Computed values

Q: What does r2SCAN+rVV10 give for the AgGaS2 (110) [I-42d]/AgAlS2 (110) [I-42d] heterointerface, coincidence cell 3 (remark: this method missed its lab check)?
A: The ΔEv (AgGaS2 relative to AgAlS2) is 0.26 eV and the ΔEc (AgGaS2 relative to AgAlS2) is -0.69 eV.

Q: What does r2SCAN+rVV10 give for Sc2C (01-11) [P-3m1] on top of CdTe (100) [F-43m]?
A: The shortest film–substrate distance is 2.82 Å and the dipole potential step across the interface is -1.32 eV.

Task: estimate the HSE06 result for the AgInSe2 (103) [I-42d]/AgGaSe2 (103) [I-42d] heterointerface (remark: not checked against measurements).
Answer: ΔEv (AgInSe2 relative to AgGaSe2) -0.01 eV and ΔEc (AgInSe2 relative to AgGaSe2) -0.52 eV

Q: What does r2SCAN+rVV10 with HSE06 band edges give for Ti6O (0001) [P-31c] on top of CdSe (111)A [F-43m] (remark: this method failed a lab check: a barrier's change between two metals on one substrate)?
A: The n-type barrier height is -0.49 eV and the p-type barrier height is 1.88 eV.

Task: estimate the r2SCAN+rVV10 with HSE06 band edges result for the AlInP2 (112) [P-4m2] [zincblende (110)]/AlGaN2 (100) [Pmc21] [wurtzite (11-20)] heterointerface.
Answer: ΔEv (AlInP2 relative to AlGaN2) 1.78 eV and ΔEc (AlInP2 relative to AlGaN2) -0.42 eV

Q: What does r2SCAN with hybrid band edges give for amorphous Ta2O5 on InGaAs2 (remark: a learned potential made the glass; this method failed its lab check)?
A: The CBO (Ta2O5 relative to InGaAs2) is 2.095 eV and the VBO (barrier for holes) is 3.063 eV.

Q: What does a dielectric-dependent hybrid with spin–orbit coupling give for β-Al0.5In0.25Ga1.25O3/β-AlIn0.25Ga0.75O3 on β-Ga2O3(001) (remark: this method failed a lab check: barrier for holes)?
A: The ΔEv (β-Al0.5In0.25Ga1.25O3 relative to β-AlIn0.25Ga0.75O3) is 0.199 eV.

Task: estimate the r2SCAN+rVV10 result for Co2Si (101) [Pnma] on top of MgF2 (110) [P42/mnm].
Answer: shortest film–substrate distance 1.82 Å and dipole potential step across the interface 0.41 eV